Formula; Case; Theory; Remark; Work function of the surface without the monolayer [eV]
clean Cu(100) single-crystal surface; ordered monolayer of the thiol C11H24S (R-SH → RS* + ½ H2, R = undecyl), coverage 5.26 molecules nm⁻², 2 per surface cell; rev-vdW-DF2; not checked against measurements; 4.81